First-principles data

formula & case & theory & Zr 4d character of the excess-electron orbital in the relaxed anion [%] & H 1s character of the excess-electron orbital in the relaxed anion [%] & fraction of the excess-electron orbital not spanned by the occupied free-atom shells at the anion equilibrium geometry [%] & rms radius of the anion orbital holding the extra electron after geometry relaxation [Å] \\
\hline
gaseous Zr(SiH3)(NMe2)3 & name: tris(dimethylamido)(silyl)zirconium & ωB97M-V//ωB97X-D3(BJ) & 84 & 6 & 5 & 1.8 \\